Simulation summary

## encounter complex of AlH(CH3)2 and CH3C(O)OH in the gas-phase protolysis yielding Al(CH3C(O)O)(CH3)2 and H2, spin multiplicity 1
ωB97X-D3(BJ) results
Al-H distance (bond that the reaction breaks): 1.67 Å
Al-H Mayer bond order (bond that the reaction breaks): 0.72
H-O distance (bond that the reaction breaks): 1.03 Å
H-O Mayer bond order (bond that the reaction breaks): 0.77
Al-O distance (bond that the reaction forms): 1.94 Å
Al-O Mayer bond order (bond that the reaction forms): 0.52

## As vacancy near the interface of Al2O3 on an As-terminated GaAs(001) surface, 6.5 Å into the GaAs from interface 1, the upper As-terminated (001) face of GaAs against Al2O3, at a site bonded to 4 Ga
HSE06 results
remark: one site in one model
net spin moment (charge state +2): 1 μB
shortest distance across the vacancy, Ga-Ga (charge state +2): 4.19 Å
largest Hirshfeld spin of one atom, on Ga (charge state +2): 0.34 μB

## gaseous AsH2(NCO), name: (isocyanato)arsine
G0W0@ωB97X-D3(BJ)//ωB97X-D3(BJ) results
remark: not checked against measurements
binding energy of occupied level 8 (counted from the highest, with levels of like energy grouped): 21.8 eV
binding energy of occupied level 9 (counted from the highest, with levels of like energy grouped): 28.9 eV
binding energy of occupied level 10 (counted from the highest, with levels of like energy grouped): 33.8 eV

## reaction Rh(MeCp)(chd)* → Rh(chd)* + (MeCp)* on Rh(111) precovered with 5.7 NH per nm², 1.57 nm² cell, chd: 1,3-cyclohexadiene
harmonic transition-state theory on RPBE//rev-vdW-DF2 results
remark: the barrier may be far too high, as the path may not begin at the reactant's lowest pose; DFT didn't follow the whole path; may be too fast, as any rise to the separated fragments isn't counted
log10 of the reaction probability per collision from the gas (300 °C, if the layer doesn't block it): -30.7

## SiHCl2 adsorbed on the (010) surface of NiSi with mixed Ni/Si termination (lattice parameters b < a < c)
rev-vdW-DF2 results
remark: this method missed its lab check; some starts fell apart, so it may be short-lived
formation energy (against HCl(g), SiH4(g) and H2(g)): -2.69 eV

## cubic La2O3, chlorine in an interstitial position (Cl_i)
DD-RSH-CAM results
remark: this charge state isn't settled
distance from the Cl atom to its nearest neighbour, O (charge +3): 1.55 Å
distance from the Cl atom to its nearest neighbour, O (charge +2): 1.63 Å

## gaseous AsCl2(hmds), name: (bis(trimethylsilyl)amino)dichloroarsine
binary-encounter-Bethe (BEB) theory on Hartree-Fock orbitals with an ωB97M-V threshold results
remark: not checked against measurements
total electron-impact ionization cross section at 10 eV: 0.114 Å²
total electron-impact ionization cross section at 12 eV: 0.697 Å²
total electron-impact ionization cross section at 15 eV: 3.58 Å²
total electron-impact ionization cross section at 20 eV: 11.6 Å²
total electron-impact ionization cross section at 30 eV: 23.0 Å²
total electron-impact ionization cross section at 50 eV: 32.2 Å²

## H-terminated diamond(111) (one H per surface C atom), band of the antisymmetric Si-C stretch of CH3 bonded to Si (2 modes per cell) at the reacting site after the step C-H* + SiMe3(NMe2) → C-SiMe3* + HNMe2, lateral cell size 0.9 nm²
PBEsol results
remark: not checked against measurements; the product may have lower forms
infrared intensity (per cell, field normal to the surface): 0.0 km/mol

## sapphire (Al2O3), silicon on the aluminum site (Si_Al), overall spin moment 0 μB when the defect charge is +1, 1 μB when it is 0
DD-r²SCAN results
remark: one charge is never the lowest (negative U); from an extrapolated curve; such values missed their lab check
relaxation energy (charge 0, from the geometry of charge +1): 2.99 eV
Huang Rhys factor (charge 0, from the geometry of charge +1): 61

## (CH3)2NNH2(ads) → CH3N(CH2)NH2(ads) + H(ads) on Ru(0001) with 0.6 nm⁻² of preadsorbed para-cymene, 1.59 nm² cell, cymene: p-cymene
RPBE//rev-vdW-DF2 results
activation barrier from the adsorbed reactant: 0.71 eV

## bare W(110) surface, C atom (bonded to H, 2 C and Ru; C-C 1.44 to 1.47 Å, C-Ru 2.24 Å) of intact adsorbed (benzene)(1,3-cyclohexadiene)ruthenium, θ = 0.88 nm⁻²
RPBE ΔSCF on r²SCAN+rVV10 geometries results
remark: its lab check passed, but had no case like this; partly dissociated, with a bond stretched by over 18%
core-level C 1s binding energy (from the Fermi level, calibrated to one measured line): 284.37 eV

## a parallel bilayer of MgCl2 on SnS2 in AbC CaB stacking, sites lettered from the bottom, anions in capitals, strained to a common lattice
HSE06-D3(BJ) on r²SCAN+rVV10 geometries results
remark: not checked against measurements
electrostatic potential step (vacuum above minus below): 31.8 mV

## H-passivated Ge(111) surface with one H bonded to each top-layer Ge, band of the symmetric Si-C stretch of CH3 bonded to Si (one mode per cell) at the reacting site after the step Ge-H* + SiMe3(NMe2) → Ge-SiMe3* + HNMe2, lateral cell size 1.2 nm²
rev-vdW-DF2 results
remark: not checked against measurements; the product may have lower forms
infrared intensity (per cell, field normal to the surface): 6.1 km/mol

## an S vacancy near the interface of h-BN on monolayer MoS2, 1.5 Å into the monolayer MoS2 from interface 2, at a site bonded to 3 Mo
HSE06+D3(BJ) results
remark: one site in one model; one charge is only metastable; includes a wider rearrangement of the stack; not converged with the cell's size; a broken-symmetry spin state; this method missed its lab check
mass-weighted displacement ΔQ between the charge states (-1/-2): 1.3 amu^½ Å

## TiAl3 [I4/mmm], suspended (112)-oriented film, 2.28 nm in thickness,, D0₂₂ (tI8) structure, thickness 10 atomic layers
PBEsol on rescaled r²SCAN geometries results
remark: functionals differ widely on its moments
largest atomic magnetic moment: 0.00 μB

## added Rh atom in a-Hf2Si2O5N2, charge +2, Fermi level at the gap centre, ⟨lowest-energy site⟩ averaged over the simulation cells
DD-PBE0 on r²SCAN geometries results
remark: not checked against measurements; a learned potential made the glass
solution energy (against a free Rh atom): -2.35 eV